## Pt₄CuAg (I4̄m2, #119)
DFT (PBEsol) results
formation energy referenced to the Fd3̄m phases of Pt₂Ag and Pt₂Cu: 4.252 meV per atom